DFT results

Q: What does r2SCAN+D3(BJ) give for TaSe2 (No. 166) (+3% (0001) biaxial strain, out-of-plane dimension fixed)?
A: The lowest zone-centre optic mode frequency (negative when imaginary) is 142.0 1/cm.

Q: What does DFT (r2SCAN) give for CaH4Se2Br2 (C2/m)?
A: The lowest zone-centre optic mode frequency (negative when imaginary) is -263.2 1/cm.

Q: What does DFT (r2SCAN) give for AlPS3Se (No. 1)?
A: The lowest zone-centre optic mode frequency (negative when imaginary) is 82.82 1/cm, the average ε_∞ is 4.993 and the direction-averaged n(0) is 2.235.

Task: estimate the DFT (PBEsol) result for Cs2AgAuTiS4 (No. 21).
Answer: lowest zone-centre optic mode frequency (negative when imaginary) 31.50 1/cm, average ε_∞ 5.689 and direction-averaged n(0) 2.385